Stillinger-Weber (force field) gives HgZn3S4 (P-4m2) (+1.2% biaxial strain in the (001) plane) an E(ε) − E(0) of 1.768 meV atom⁻¹ and an average in-plane stress (tensile positive) of 1.158 GPa. PET-OMat-S (machine-learned potential) predicts that La2O3 (P-3m1) (on the lattice of Y2O3) has a single-crystal elastic constant C44 of 95.83 GPa, a Poisson's ratio (Voigt–Reuss–Hill average) of 0.379, a longitudinal sound velocity vl (polycrystalline) of 6.405 km/s, an aggregate shear-wave velocity VS of 2.825 km/s and a θD from the mean sound velocity of 396.4 K. PET-MAD-S 1.6 (machine-learned potential) gives PbSnSeTe (P4/mmm, No. 123) (under uniaxial strain of +1.5% in the [100] direction) an atomic volume of 31.6 Å³ per atom. DFT-PBE gives ZrTaSiPb (Pmmm) (at 12 GPa) a D(E) averaged from about 0.2 eV below to about 0.2 eV above EF of 0.501 states/eV per atom.